Computed values

1. aluminum on the hafnium site near the interface of a-HfO2 on a-Al2O3, distance to interface 2 = 2.2 Å, in a-HfO2, O coordination number 6: HSE (remark: one site in one model; a metastable level; involves a charge at which the stack's own anions bond to each other; not converged with the cell's size; this method missed its lab check; includes rebonding) mass-weighted displacement ΔQ between the charge states (+1/0) 11.3 amu^½ Å